Calculated properties

L12 FePd<sub>3</sub>, (111) surface, thickness t = 11.0 Å by PBEsol → magnetization M 1.06 μ_B/atom
tetragonal NiCo<sub>2</sub>Fe<sub>3</sub> [P4/mmm, #123], (110) surface, thickness t = 4.1 Å by PBE → ⟨d<sub>NN</sub>⟩ 2.373 angstrom, distance between the top and bottom atomic planes of the slab 2.130 angstrom, minimum distance between any two atoms 2.366 angstrom